Simulation summary

trigonal Nb1 Se10 Sn2 Zr2 [P3m1]; r2SCAN+rVV10; V/N: 25.3 Å³/atom
monoclinic Ag3 Ga2 La1 O6 [C2/m], uniaxially strained by +2% along [100]; r²SCAN; V/N: 14.1 Å³/atom